First-principles data

tetragonal Al2 Pd5 Y1 (I4/mmm), r2SCAN-relaxed structure by LAK + Boltzmann transport with a constant mean free path (remark: the same calculation in r2SCAN missed its lab check; the mean Hall coefficient's sign depends on the scattering that is assumed; so anisotropic that a polycrystal's value can lie far from the mean) → ordinary Hall coefficient R_0 at 295 K in a weak field parallel to a (negative for electron-like carriers) 0.104 ×10⁻¹⁰ m³/C, ordinary weak-field Hall coefficient at 295 K with the field along the c axis (negative for electron-like carriers) 2.21 ×10⁻¹⁰ m³/C, low-field ordinary Hall constant at 295 K, averaged over field directions (positive if hole-like) 0.805 ×10⁻¹⁰ m³/C
cubic molybdenum (Im-3m), r2SCAN-relaxed structure by LAK + Boltzmann transport with a constant mean free path (remark: the same calculation in r2SCAN missed its lab check; the mean Hall coefficient's sign depends on the scattering that is assumed) → low-field ordinary Hall constant at 295 K (positive if hole-like) -0.045 ×10⁻¹⁰ m³/C